With r²SCAN+rVV10, we obtain for a (101) slab of chalcopyrite ZnGeSb2 (I-42d) (Sb-terminated, with Zn, Sb and Ge beneath and, on the other side, Zn-terminated, with Sb and Ge beneath) a mean surface energy of 0.76 J/m² and a mean tensile surface stress averaged over directions of 1.2 N/m. With r2SCAN meta-GGA, we obtain for a (001) slab of PdAuZn2 (P4/mmm) (Zn-terminated, with Pd beneath and, on the other side, Au-terminated, with Zn beneath) a mean surface energy of 1.20 J/m² and a mean tensile surface stress averaged over directions of 1.9 N/m. With r2SCAN meta-GGA, we obtain for the (113) surface of TiGeSi (Fdd2) (ending in TiGeSi over TiGeSi) a mean surface energy of 1.57 J/m² and a mean tensile surface stress averaged over directions of 0.9 N/m. Calculations on the (211) surface of Sr3Ir4Sn4 (I-43m) (ending in Sn over 2 Sn and, on the other side, ending in SrIrSn over 2 Ir) with r2SCAN meta-GGA yield a mean surface energy of 1.12 J/m² and a mean tensile surface stress averaged over directions of 1.3 N/m. With r2SCAN meta-GGA, we obtain for a (010) slab of α-ZrSb2 (Sb-terminated, with Sb and Zr beneath and, on the other side, Sb-terminated, with Sb and 2 Zr beneath) a mean surface energy of 0.91 J/m² and a mean tensile surface stress averaged over directions of 1.4 N/m. Calculations on a (110) slab of pyrite-type ZnSe2 (terminated by ZnSe2 (out of Zn2Se2), with Se beneath and, on the other side, Se-terminated, with Zn (out of Zn2Se2) and Se beneath) with r2SCAN meta-GGA yield a mean surface energy of 0.36 J/m² and a mean tensile surface stress averaged over directions of 0.6 N/m. Calculations on a (10-10) slab of ScRh6P4 (P-6) (Rh-terminated, with P beneath and, on the other side, Rh-terminated, with Rh and P beneath) with r2SCAN meta-GGA yield a mean surface energy of 1.57 J/m² and a mean tensile surface stress averaged over directions of 1.3 N/m. With r2SCAN meta-GGA, we obtain for a (100) slab of Mg4ZrAg (P4/mmm) (Mg2Ag-terminated, with Mg2Zr beneath and, on the other side, Mg2Zr-terminated, with Mg2Ag beneath) a mean surface energy of 1.19 J/m² and a mean tensile surface stress averaged over directions of 1.1 N/m. Calculations on a (001) slab of BaIn2As2 (P2/m) (In-terminated, with As beneath) with r²SCAN+rVV10 yield a mean surface energy of 0.58 J/m² and a mean tensile surface stress averaged over directions of 0.1 N/m. With r2SCAN meta-GGA, we obtain for the (10-11) surface of GdZnTl (P63/mmc) (ending in half a plane of Zn over Gd and, on the other side, ending in half a plane of Zn over Tl) a mean surface energy of 1.09 J/m² and a mean tensile surface stress averaged over directions of 0.9 N/m. With r²SCAN+rVV10, we obtain for a (10-11) slab of CdSn2As2 (R-3m) (Sn-terminated, with As beneath and, on the other side, Cd-terminated, with Sn beneath) a mean surface energy of 0.74 J/m² and a mean tensile surface stress averaged over directions of -0.2 N/m. With r2SCAN meta-GGA, we obtain for a (10-11) slab of four-layer hexagonal BaRuO3 (BaO3-terminated, with Ba beneath and, on the other side, Ba-terminated, with O beneath) a mean surface energy of 1.20 J/m² and a mean tensile surface stress averaged over directions of 0.3 N/m. Calculations on a (10-10) slab of C40 MoSi2 (terminated by half a layer of Si, with Mo beneath and, on the other side, terminated by half a layer of Si, with Si beneath) with r2SCAN meta-GGA yield a mean surface energy of 2.29 J/m² and a mean tensile surface stress averaged over directions of 2.7 N/m. With r2SCAN meta-GGA, we obtain for a (100) slab of LiCa2Si3 (Pnnm) (terminated by half a layer of Li, with Ca beneath and, on the other side, terminated by half a layer of Li, with Si beneath) a mean surface energy of 1.12 J/m² and a mean tensile surface stress averaged over directions of 0.8 N/m. With r2SCAN meta-GGA, we obtain for a (100) slab of Y2NiPt3Ge4 (P-4m2) (YNiPtGe2-terminated, with YPt2Ge2 beneath and, on the other side, YPt2Ge2-terminated, with YNiPtGe2 beneath) a mean surface energy of 1.24 J/m² and a mean tensile surface stress averaged over directions of 2.7 N/m. With r2SCAN meta-GGA, we obtain for the (100) surface of Ge3Se4 (C2/m) (ending in Ge over 2 Se and, on the other side, ending in 2 Se over Ge) a mean surface energy of 0.11 J/m² and a mean tensile surface stress averaged over directions of 1.0 N/m. Calculations on a (0001) slab of Ca2NiAl3 (P63/mmc) (Ni-terminated, with Ca beneath and, on the other side, Ca-terminated, with 3 Al beneath) with r2SCAN meta-GGA yield a mean surface energy of 1.24 J/m² and a mean tensile surface stress averaged over directions of 1.0 N/m. With r2SCAN meta-GGA, we obtain for a (110) slab of Cu2SnSeS2 (Cmc21) (CuS-terminated, with CuS beneath and, on the other side, SnSe-terminated, with CuS beneath) a mean surface energy of 0.36 J/m² and a mean tensile surface stress averaged over directions of 0.4 N/m. Calculations on the (001) surface of Ba2YbInSe5 (Cmc21) (ending in Ba over Se and, on the other side, ending in Se over Ba) with r²SCAN+rVV10 yield a mean surface energy of 0.72 J/m² and a mean tensile surface stress averaged over directions of -0.1 N/m. With r2SCAN meta-GGA, we obtain for the (111) surface of GaSi64 (P-43m) (ending in Ga over 16 Si and, on the other side, ending in 16 Si over Si) a mean surface energy of 1.46 J/m² and a mean tensile surface stress averaged over directions of 0.7 N/m. Calculations on a (011) slab of La5N4F (Immm) (La-terminated, with N beneath and, on the other side, F-terminated, with La beneath) with r2SCAN meta-GGA yield a mean surface energy of 0.69 J/m² and a mean tensile surface stress averaged over directions of 1.5 N/m. With r2SCAN meta-GGA, we obtain for a (10-13) slab of CuScS2 (P3m1) (terminated by half a layer of Cu, with S beneath) a mean surface energy of 0.65 J/m² and a mean tensile surface stress averaged over directions of 0.4 N/m. With r2SCAN meta-GGA, we obtain for a (010) slab of perovskite LaPdO3 (LaO-terminated, with O beneath and, on the other side, O-terminated, with Pd beneath) a mean surface energy of 1.50 J/m² and a mean tensile surface stress averaged over directions of 3.1 N/m. Calculations on a (100) slab of LaIn3 (Pm-3m) (LaIn-terminated, with 2 In beneath and, on the other side, terminated by 2 In, with LaIn beneath) with r2SCAN meta-GGA yield a mean surface energy of 0.81 J/m² and a mean tensile surface stress averaged over directions of 1.4 N/m. With r2SCAN meta-GGA, we obtain for a (100) slab of CuAu-type NbIr (Nb-terminated, with Ir beneath and, on the other side, Ir-terminated, with Nb beneath) a mean surface energy of 2.85 J/m² and a mean tensile surface stress averaged over directions of 1.4 N/m. Calculations on a (100) slab of Li2Ca (Fd-3m) (Ca-terminated, with 2 Li beneath and, on the other side, terminated by 2 Li, with Ca beneath) with r2SCAN meta-GGA yield a mean surface energy of 0.56 J/m² and a mean tensile surface stress averaged over directions of 0.2 N/m. With r2SCAN meta-GGA, we obtain for a (111) slab of Nd4MgIr (F-43m) (terminated by half a layer of Nd, with 3 Nd and Mg3Ir beneath and, on the other side, terminated by half a layer of Nd, with Nd beneath) a mean surface energy of 1.04 J/m² and a mean tensile surface stress averaged over directions of 0.6 N/m. Calculations on the (010) surface of Ba3LaTe4 (Cmmm) (ending in Te over 2 Ba and, on the other side, ending in BaLaTe2 over Te) with r²SCAN+rVV10 yield a mean surface energy of 0.44 J/m² and a mean tensile surface stress averaged over directions of 0.5 N/m. With r²SCAN+rVV10, we obtain for the (11-20) surface of SnBi3 (R-3m) (ending in 2 Bi over SnBi and, on the other side, ending in SnBi over 2 Bi) a mean surface energy of 0.56 J/m² and a mean tensile surface stress averaged over directions of 0.6 N/m. With r2SCAN meta-GGA, we obtain for the (11-20) surface of Sr3Al3TaSi2O14 (P321) (ending in 2 Sr over 2 O and, on the other side, ending in Al over 2 O) a mean surface energy of 1.58 J/m² and a mean tensile surface stress averaged over directions of -0.3 N/m. Calculations on a (11-21) slab of ScRuGe (P-62m) (RuGe-terminated, with Sc beneath and, on the other side, terminated by 2 Ge, with 2 Sc beneath) with r2SCAN meta-GGA yield a mean surface energy of 1.80 J/m² and a mean tensile surface stress averaged over directions of 1.6 N/m. Calculations on a (100) slab of Fe3Co4Ge (P4/mmm) (Fe2Co2-terminated, with FeCo2Ge beneath and, on the other side, FeCo2Ge-terminated, with Fe2Co2 beneath) with r2SCAN meta-GGA yield a mean surface energy of 2.33 J/m² and a mean tensile surface stress averaged over directions of 3.1 N/m.